* InGaZnO4 in the amorphous phase, O atom (bonded to 2 In and 1 Ga; 3.16 Å from the defect) at an O vacancy holding two H (charge +2; as one H on metal and a hydroxyl; the missing O was bonded to 1 In, 1 Ga and 1 Zn; nearest metals Zn at 1.9 Å, Ga at 2.0 Å, In at 2.5 Å, Ga at 2.7 Å and Ga at 3.1 Å): LAK on r²SCAN geometries (remark: such values missed their lab check; a learned potential made the glass) C_Q(¹⁷O) 5.14 MHz